formula & symmetry & system & expt. & theory & result \\
\hline
La2Mg & P4/mmm, No. 123 & - & - & SOGGA & N(E) within ~0.4 eV of E_F 1.173 states/eV per atom \\
beta-WB & Cmcm, No. 63 & ε = +2.4% along [010], all other strain components zero & unstrained WB (β, orthorhombic Bf CrB-type, Cmcm): band gap = 0 eV (metallic, no gap) & HSE & theoretical band gap 0.0 eV \\